[r2SCAN] Ru, (001) slab, about 9 Å thick: density of states within about 0.2 eV of the Fermi energy = 1.408 states/eV per atom
[PBE] TiNi2Al3 (space group P-3m1): volume = 14.0 A^3/atom
[PBEsol] Pb3Se2Te (space group P2_1/m), (010) facet, 4.4 Å film: average nearest-neighbor distance = 2.852 Å, slab thickness d between the centres of the outermost atoms = 2.483 Å, closest atom–atom distance = 2.818 Å
[PW91] In2GaPAs2 (space group P1), neutral Ga vacancy (next to 4 As), 24-atom cell (remark: doubtful): total magnetization of the cell = 0.174 μB, largest atomic spin magnetic moment = 0.070 μB
[PBEsol] MgO (space group Fm-3m), (110) facet, 9.0 Å film: theoretical VBM–CBM gap = 2.04 eV; vs lab value: bulk MgO (NaCl type, Fm-3m): band gap = 8.0 eV
[PBE+D3(BJ)] TaMoS2Se2 (space group P3m1), neutral antisite Ta on the Mo sublattice, 24-atom cell: density of states within about 0.4 eV of the Fermi energy = 0.475 states/eV per atom
[PBE+rVV10L] Mo2SeS3, isolated sheet: EA = 4.00 eV
[PBE] Ti2SiGe (space group Pmmm), neutral antisite Ge on the Ti sublattice (site 2 of 2), 32-atom cell: avg. 1NN radial relaxation around the defect (+ outward, − inward) = 0.018 Å, displacement d_max of the most displaced host atom = 0.203 Å
[PBE] ZrTi2C3 (space group P-3m1), B substitutional on C (next to 3 Ti and 3 Zr), 1 in 12: density of states within about 0.4 eV of the Fermi energy = 0.195 states/eV per atom
[PBE] Hf2ZrS5Te, isolated sheet: EA = 5.03 eV
[PBEsol] SrSnP (space group P4/nmm): density of states within about 0.4 eV of the Fermi energy = 0.265 states/eV per atom
[r2SCAN] HgZnSeTe (space group P3m1), (11-20) facet, 6.4 Å film: EA = 3.80 eV
[MACE-MPA-0 (machine-learned potential)] Sn3Si5 (space group P3m1), Mg substitutional on Si (site 3 of 5), 1 in 20: substitution energy E_sub = 0.81 eV
[PBE] TaMo (space group Cmmm): density of states within about 0.2 eV of the Fermi energy = 0.671 states/eV per atom, average Fermi velocity = 6.928 10⁵ m/s
[PET-MAD-S 1.6 (machine-learned potential)] beta-Ga2O3, (100) facet, 6.0 Å film: surface formation energy = 0.62 J/m^2
[PBEsol] Si7Ge (space group Cm), As substitutional on Ge, 1 in 4: theoretical gap between the highest occupied and lowest unoccupied levels = 0.000 eV
[PW91] KFe2As2 (space group I4/mmm), (101) facet, 7.2 Å film: density of states within about 0.2 eV of the Fermi energy = 0.788 states/eV per atom, spin polarization near the Fermi level = -55.15 %, largest atomic spin magnetic moment = 2.147 μB
[HSE06@PBE] SnPbAl4O8 (space group Pm): theoretical VBM–CBM gap = 4.62 eV
[PBEsol] ZrSiC2 (space group R3m): theoretical maximum bandgap in the neighbourhood of the Fermi energy = 1.084 eV, theoretical gap between the highest occupied and lowest unoccupied levels = 1.084 eV
[revPBE+D3] BiSbSe2Te (space group R3m), neutral Bi-on-Sb antisite, 35-atom cell, from the pure elements (remark: doubtful: it includes the strain energy of another functional's geometry): ΔEf = -0.27 eV
[PET-OMat-S (machine-learned potential)] RuCoCu2 (space group P3m1): bulk modulus = 169 GPa
[LDA] Mo4S4Se3Te (space group Pm) (remark: doubtful: it includes the strain energy of another functional's geometry): ΔEf = -0.84 eV atom⁻¹
[PBE] KLiAgI3 (space group Pmm2), neutral antisite K on the Ag sublattice, 24-atom cell: theoretical maximum bandgap in the neighbourhood of the Fermi energy = 2.778 eV, theoretical gap between the highest occupied and lowest unoccupied levels = 2.778 eV
[PBE] ZrO2 (space group P42/nmc), (100) surface, 10.8 Å film (remark: doubtful: it includes the strain energy of another functional's geometry): surface formation energy = 1.04 J/m^2; vs lab value: ZrO2 (tetragonal, P42/nmc): mean surface energy = 0.9 J/m² (nanostructure, surface enthalpy, nanocrystalline samples, area from XRD crystallite size, oxide melt solution calorimetry)
[HSE06@PBE] InAlN2 (space group Pna21), (100) surface, 8.6 Å film: EA = 4.10 eV
[PBEsol] LiAsSe2 (space group C2/m), (110) facet, 5.4 Å film: ionisation energy = 5.16 eV
[WC] Pd4Se3S5 (space group R3): density of states within about 0.4 eV of the Fermi energy = 0.562 states/eV per atom
[AM05] YScInN3 (space group I4mm) (remark: doubtful): electron effective mass = 0.29 m_0
[LDA] BiSb3Se6, neutral antisite Bi on the Sb sublattice (site 1 of 3) in a sheet, 20-atom cell: theoretical maximum bandgap in the neighbourhood of the Fermi energy = 0.598 eV, theoretical gap between the highest occupied and lowest unoccupied levels = 0.598 eV
[MACE-MPA-0 (machine-learned potential)] Sb2Se2S, sheet: ΔEf = -0.24 eV atom⁻¹
[PET-OMat-S+D3(BJ) (machine-learned potential)] WSSe (space group P3m1), sheet, 2 layers: cleavage energy = 0.61 J/m^2
[MACE-MPA-0+D3(BJ) (machine-learned potential)] In2GaP3 (space group P3m1), neutral In vacancy (site 2 of 2), 24-atom cell, from the pure elements: ΔEf = 2.91 eV